DFT (LDA) predicts that the (110) surface of CsRbTe3 (Cmc2_1) (6.8 Å film) (remark: doubtful: it includes the strain energy of another functional's geometry) has an E_surf of 0.21 J/m2. DFT (r2SCAN) gives the (001) surface of Br3CdTl (Pnma) (15.2 Å film) an ionization potential (IP) of 6.49 eV. DFT-PBEsol gives a neutral aluminum vacancy (site 2 of 4) in Al7GaN8 (Fmm2) (48-atom cell, from the pure elements) (remark: doubtful) a defect formation energy of 8.07 eV. DFT (r2SCAN) gives IrPt7 (Fm-3m) an a of 7.855 Å.